First-principles data

free-standing rutile (P42/mnm) GeO2(001) slab with 10 cation layers, 2×2 cell, with 4 HF taken up on each face per 78 Å² cell / r²SCAN+rVV10 (remark: not checked against measurements) / bond length averaged over surface fluorine atoms attached to 1 cation: 1.72 Å / average Bader charge of surface F bonded to 1 cation: -0.69 e / mean bond distance from surface F to its 2 nearest-neighbor cations: 1.98 Å / average Bader charge of 2-fold coordinated surface F: -0.76 e / mean bond distance from surface O to its 2 nearest-neighbor cations: 1.78 Å / average Bader charge of 2-fold coordinated surface O: -1.26 e